Computed values

MgMnNNi2 (P4/mmm) was studied in r²SCAN, where its transverse speed of sound in a polycrystal equals 3.482 km/s and its elastic Debye temperature equals 511.6 K.

A (110) thin film of IrRhSnZn (thickness: approx. 9 Å) was studied in v2-sregTM, where its density of states within about 0.2 eV of the Fermi level equals 0.551 states/eV per atom.

GeMnSe4 (P2/m) was studied in HSE, where its calculated band gap equals 0.00 eV.

La substituting for Y in YZnNiGe2 (I-4m2) (1 in 5) was studied in GGA-PBEsol, where its substitution energy equals -0.07 eV.

A neutral Sc vacancy (next to 2 Ge, 3 Se and 1 Te) in Sc4GeTeSe2 (P2/m) (32-atom cell) was studied in GGA-PBEsol, where its density of states within about 0.4 eV of the Fermi level equals 0.378 states/eV per atom.

Zr substituting for Ca in Ca2SnO4 (Pbam) (1 in 8) was studied in r²SCAN, where its calculated widest gap near the Fermi level equals 1.915 eV and its calculated gap between filled and empty levels equals 0.971 eV. Experimentally, undoped Ca2SnO4 (Pbam) has a band gap of 5.05 eV.

Nb substituting for Ni in L10 NiPt (P4/mmm) (1 in 16) was studied in GGA-PBEsol, where its density of states within about 0.4 eV of the Fermi level equals 1.437 states/eV per atom, its spin polarisation near the Fermi level equals -32.29 %, its net spin moment of the cell equals 12.7 μB and its largest spin moment on one atom equals 0.658 μB.

Within DFT-LDA, CoCuPt2 (P4/mmm) (remark: doubtful: it includes the strain energy of another functional's geometry) is found to have a formation energy of -0.08 eV/atom.

A (110) slab of Al3Y3Zn2 (Cmcm) (slab thickness = 8.1 Å) was studied in r²SCAN, where its density of states within about 0.2 eV of the Fermi level equals 0.712 states/eV per atom.

Within GGA-PBEsol, the (010) surface of TiWB2 (Pmc21) (9.0 Å film) is found to have a density of states within about 0.2 eV of the Fermi level of 0.501 states/eV per atom.

Neutral Va_Cs (site 4 of 4) in Cs4O5Sb2 (Cm) (44-atom supercell, referenced to the pure elements) was studied in TM (remark: doubtful: it includes the strain energy of another functional's geometry), where its formation energy equals 3.72 eV.

copper germanide (Cu3Ge) (Pm-3m) was studied in GGA-PBEsol, where its density of states within about 0.4 eV of the Fermi level equals 0.330 states/eV per atom.

Within r²SCAN, a (110) slab of AsNiSb (Pmn2_1) (slab thickness = 8.9 Å) is found to have a mean distance to the nearest neighbour of 2.360 Å, a distance between the film's outermost nuclei of 6.931 Å and a shortest distance between two atoms of 2.265 Å.

Within HSE06+D3(BJ), NiPdTaTe3 (P2_1/m) is found to have a density of states within about 0.4 eV of the Fermi level of 0.295 states/eV per atom.

A (110) slab of AgGa2Sc8 (C2/m) (slab thickness = 13.3 Å) was studied in HSE, where its work function equals 3.28 eV.

Within HSE, a (110) slab of Co3Fe5NiPt (P4mm) (slab thickness = 5.8 Å) (remark: doubtful: it includes the strain energy of another functional's geometry) is found to have a surface energy of 2.30 J/m2.

Within HSE12s, Ca2Cu4Ga3Si (P-4m2) is found to have a density of states within about 0.4 eV of the Fermi level of 0.348 states/eV per atom.

Within r²SCAN+rVV10, a (001) slab of Ge2IrMo2Ni (P-4m2) (slab thickness = 12.6 Å) is found to have a density of states within about 0.2 eV of the Fermi level of 0.622 states/eV per atom, a spin polarisation near the Fermi level of 2.31 % and a largest spin moment on one atom of 0.897 μB.

Within HSE, a (100) slab of Al2PdTi3 (Cmmm) (slab thickness = 7.6 Å) is found to have a density of states within about 0.2 eV of the Fermi level of 0.753 states/eV per atom.

A (010) slab of Cl3FK2V (Immm) (slab thickness = 9.8 Å) was studied in HSE12s (remark: not the ground state), where its calculated band gap equals 3.72 eV.

Neutral Mg_i in AlCuMg3PdY3 (P3) (27-atom supercell, referenced to the pure elements) was studied in r²SCAN+D3(BJ)-ATM (remark: doubtful: it includes the strain energy of another functional's geometry), where its formation energy equals 1.34 eV.

Within HISS, a (10-10) film of Ni6Zn2Ge (about 12 Å thick (on the ordered crystal's own axes), with Pt for the outermost Ni) is found to have a density of states within about 0.2 eV of the Fermi level of 0.412 states/eV per atom.

Within SevenNet-0+D3(BJ) (machine-learned potential), the (110) surface of RbAlS2 (Ama2) (7.8 Å film) is found to have a surface energy of 0.63 J/m2.

Within BLYP, Fe_V in zircon-type lutetium orthovanadate (1 out of 6) (remark: doubtful: it includes the strain energy of another functional's geometry) is found to have a substitution energy of 5.82 eV.